Simulation summary

Within HSE06 + spin-orbit coupling, the Zn0.375Mg0.625Se0.625Te0.375/Zn0.375Cd0.625Se heterojunction, coherently strained to (001)-oriented InP is found to have a conduction band discontinuity ΔEc (positive if higher in the second layer) of -0.941 eV, a valence band discontinuity ΔEv (positive if higher in the first layer) of 0.130 eV, a calculated Eg(first layer) of 2.430 eV and a calculated Eg(second layer) of 1.618 eV.
a BP (110)/AlAs (110) junction was studied in r²SCAN+rVV10, where its interfacial work of separation equals 1.58 J/m^2, its closest atomic contact across the interface equals 2.07 Å and its interfacial dipole energy equals 0.98 eV.
a SrF2 (110)/Pd (110) junction was studied in r²SCAN+rVV10 (remark: this method missed its lab check), where its out-of-plane static dielectric constant of the film equals 6.40.
Sc_Ni at the NiGe(010)/Ge(001) interface (incorporated dose: 1.55x10^14 at/cm2) was studied in r2SCAN (remark: another sort of site lies lower; the Fermi level reaches a band edge; a lone dopant may differ; an idealized interface; this method failed its lab check), where its n-type Schottky barrier height equals 0.21 eV and its hole Schottky barrier height equals 0.15 eV.
the Ba2ZnBi2 (010)/TbN (100) heterojunction was studied in r²SCAN+rVV10 with HSE06 band edges (remark: 4f levels left out), where its valence band discontinuity ΔEv (positive if higher in the film) equals 1.31 eV and its conduction band discontinuity ΔEc (positive if higher in the film) equals 0.61 eV.
substitutional Pb on the Ge site at the GaAs/Ge(110) interface (incorporated dose: 1.46x10^14 at/cm2) was studied in HSE06, where its impurity energy at the interface relative to the Ge interior equals -0.09 eV and its change in ΔEv and ΔEc (GaAs − Ge) equals 0.05 eV.
a-HfO2 covered by crystalline NbC, with 2 O/nm² at the interface was studied in r2SCAN (remark: a learned potential made the glass; this method failed its lab check), where its effective work function of the metal on the dielectric equals 5.023 eV.
Within r²SCAN+rVV10, a Si (111)/PtS2 (0001) junction is found to have a closest atomic contact across the interface of 2.23 Å.
Within r²SCAN+rVV10, Cu3Au (111) deposited on ZnF2 (110) (rutile type) is found to have an interfacial distance of 1.91 Å.
a BaWO4 (101)/SrZn2As2 (0001) junction was studied in r²SCAN+rVV10, where its interfacial work of separation equals 0.55 J/m^2, its closest atomic contact across the interface equals 2.05 Å and its interfacial dipole energy equals -1.65 eV.
Within r²SCAN with HSE06 band edges, Si (111) with a ZrH overlayer (remark: this method failed its lab check) is found to have an n-type Schottky barrier height of 0.17 eV and a p-type Schottky barrier height of 0.95 eV.
the CuInS2 (103)/AgAlS2 (103) heterojunction was studied in r²SCAN+rVV10 with HSE06 band edges (remark: not checked against measurements), where its valence band discontinuity ΔEv (positive if higher in the film) equals 0.89 eV and its conduction band discontinuity ΔEc (positive if higher in the film) equals -1.12 eV.
Fm-3m HfN(100) on Fm-3m CaF2(111) was studied in r²SCAN+rVV10, where its closest atomic contact across the interface equals 2.28 Å and its interfacial dipole energy equals 0.77 eV.
Within r²SCAN+rVV10 with HSE06 band edges, monolayer MoTe2 on Bi(0001) (remark: this method failed a lab check: a barrier's change between two contacts, against spectra) is found to have an n-type Schottky barrier height of 0.321 eV and a p-type Schottky barrier height of 1.055 eV.
Within a dielectric-dependent hybrid + spin-orbit coupling, the SrSnO3/LaLuO3 heterojunction, coherently strained to (001)-oriented BaSnO3 is found to have a valence band discontinuity ΔEv (positive if higher in the first layer) of -0.852 eV, a calculated Eg(first layer) of 3.928 eV and a calculated Eg(second layer) of 6.608 eV.
Within r²SCAN+rVV10, Pnma Sr2Si(001) on R-3m RbLuO2(10-11) is found to have an interfacial work of separation of 0.70 J/m^2, a closest atomic contact across the interface of 2.44 Å and an interfacial dipole energy of 3.13 eV.
Within r²SCAN+rVV10, a TiAlN2 (001) [rock salt (100)]/hexagonal CuI (10-10) junction is found to have a closest atomic contact across the interface of 1.85 Å and an interfacial dipole energy of -2.26 eV.
Within r²SCAN+rVV10, a Ti5Se4 (100)/MgSiN2 (010) junction (remark: this method failed a lab check: work of separation) is found to have an interfacial work of separation of 0.66 J/m^2.
Within r²SCAN+rVV10, a LiCoO2 (10-14)/HfPdSn (100) junction is found to have an interfacial work of separation of 1.91 J/m^2, a closest atomic contact across the interface of 2.02 Å and an interfacial dipole energy of -0.29 eV.
Fm-3m ZrN(100) on Pa-3 ZnSe2(100) was studied in r²SCAN+rVV10 with HSE06 band edges (remark: this method failed a lab check: a barrier's change between two metals on one substrate), where its n-type Schottky barrier height equals 1.66 eV and its p-type Schottky barrier height equals 0.00 eV.
Within r²SCAN+rVV10 with HSE06 band edges, the hexagonal NbN (10-10)/LaOBr (001) interface (remark: this method failed a lab check: a barrier's change between two metals on one substrate) is found to have an n-type Schottky barrier height of 2.37 eV and a p-type Schottky barrier height of 2.66 eV.
Within r²SCAN+rVV10, C2/c Nb2O5(001) on Pnma SrH2(001) is found to have an interfacial work of separation of 1.01 J/m^2, a closest atomic contact across the interface of 1.84 Å and an interfacial dipole energy of 1.91 eV.
GaP (110) with a ZrGa overlayer was studied in r2SCAN, where its specific interfacial energy equals 0.14 J/m^2.
Within r²SCAN+rVV10 with HSE06 band edges, Cu3Au (111) deposited on BiOCl (001) (matlockite type) is found to have an n-type Schottky barrier height of 0.02 eV.